First-principles data

| compound | system | functional | remark | result |
|---|---|---|---|---|
| reaction Al(CH3)* → Al* + CH3* on Al-terminated Al3Ti(110) | - | harmonic transition-state theory on RPBE//rev-vdW-DF2 | - | log10 k_f(200 °C) in s⁻¹ -0.8; log10 k_f(300 °C) in s⁻¹ 1.5; log10 k_f(400 °C) in s⁻¹ 3.0; common logarithm of the rate constant of the back reaction in s⁻¹ per site, at 300 °C and unit coverages 6.2 |
| amorphous InGaZnO4 with one O atom replaced by N | O site originally coordinated by Ga (1.83 Å) and two Zn (1.93 and 1.96 Å) | r²SCAN | a learned potential made the glass; not checked against measurements, and a related check on crystals missed; a single hole may be bound too weakly; one site in one model | (0/−1) level's depth below the conduction band minimum 0.39 eV; (0/−1) level relative to the valence band maximum 1.04 eV |
| rutile-phase TiO2 containing 2 La in place of Ti and 1 vacant O site per 8 formula units | energetically most favorable arrangement found, stress-free (P1), referred to the ideal rutile cell with a ≤ b | GGA-PBEsol | not checked against measurements; the rutile cell is probably only metastable; the rutile cell is partly reconstructed; undoped rutile TiO2 comes out much too soft; includes local shifts around the defects | mean polar off-centring of titanium along the a axis 0.040 Å; mean Ti polar displacement ⟨u_b⟩ 0.032 Å; mean Ti polar displacement along the c axis 0.027 Å; ionic polarisation using formal charges 6.1 μC/cm2 |
| amorphous Si3N4 with 4.3×10¹⁴ cm⁻² NH2 and 4.3×10¹⁴ cm⁻² NH | reaction N-H* + Hf(OiPr)4 → N-Hf(OiPr)3* + iPrOH (Hf(OiPr)4 = tetraisopropoxohafnium) at a full inhibitor layer of acetic acid (bound by AcOH + NH2* → C2H3O2* + NH3; 4.3 per nm²), less one molecule per cell,, 1.16 nm² surface unit cell | optB88-vdW//r2SCAN+rVV10 | not checked against measurements; its edge-sharing tetrahedra may be unusually reactive; one patch of a glass that a learned potential made; the slab has a lower form | transition-state energy relative to the separated reactants -0.52 eV; shift of the transition-state energy by the inhibitor, inhibited less uninhibited surface, each at its best site 0.74 eV; energy of the adsorbed products relative to the separated reactants -0.85 eV; energy of the separated products relative to the separated reactants -0.65 eV |